Calculated properties

DFT-r2SCAN gives Co2AsTe (P-6m2) a unscreened plasma energy of free electrons of 4.33 eV, a least unscreened plasma energy over polarisations of 4.19 eV, a lowest plasmon of 19.87 eV, a plasmonic quality −ε1/ε2 at 633 nm of 0.32, a sunlight absorbed by an opaque piece of 39 % and a daylight through a 10 nm film of 30 %.